- ZnGaON (Pca21): r2SCAN shifted to the HSE06 gap static index of refraction (electronic only) 2.09, ε_inf 4.38, RI at 589 nm 2.18, Δn(λ → ∞) 0.030, refractive-index anisotropy at 589 nm 0.046, energy at which direct absorption first reaches 1 per micrometre 2.70 eV
- monoclinic C₄H₃KN₂O₄ (C2/c): DFT-HSE06 calculated minimum vertical gap between the valence and conduction bands 4.12 eV, calculated band gap including spin-orbit coupling 4.08 eV
- tetragonal ZnCo₄Sc₅ (P4/mmm): DFT-r2SCAN (remark: metallic, and in good metals electrons carry most of the heat) bulk/shear modulus ratio 1.55, longitudinal elastic wave velocity (vl) 5.68 km s⁻¹, transverse elastic wave velocity vt 3.34 km s⁻¹, mean acoustic wave velocity 3.70 km s⁻¹, characteristic Debye temperature Θ 436 K, κL,min 1.1 W/(m K)
- perovskite PuCrO₃: r2SCAN+U E_hull 0.0 meV/atom, volumetric mass density 9.94 g/cc; vs expt.: density = 9.727 g/cm³ (perovskite, from unit-cell volume)
- orthorhombic CuSr₂AsP (Pmmn): r2SCAN+rVV10 reflectivity (450 nm) 37 %, reflectivity (550 nm) 28 %, reflectivity (633 nm) 22 %, reflectivity (650 nm) 21 %
- Co2Mn3Cr3O16 (Cm): DFT-HSE06 calculated Eg 0.08 eV
- trigonal IrK₃O₅ (P3₁21): DFT-r2SCAN minimum iridium–oxygen bond distance d_min 1.80 angstrom, minimum potassium–oxygen bond distance d_min 2.60 angstrom
- tetragonal InCu₄Y₂Ge₃ (P4̄m2): DFT-r2SCAN volume-normalised absorption cross-section of a small spherical particle in water over 400–700 nm 15 μm²/μm³, volume-normalised absorption cross-section of a small spherical particle in water over 700–1350 nm 7.3 μm²/μm³